Calculated properties

Within rev-vdW-DF2, solid Al(CNtBu)(tBu)3 (8 formula units per primitive cell of the P21/c molecular crystal) is found to have a mean Al–C bond distance of 2.051 Å, a nearest H–H distance between neighbouring molecules of 2.19 Å, a minimum intermolecular C–H distance of 2.84 Å and a nearest C–C distance between neighbouring molecules of 3.68 Å.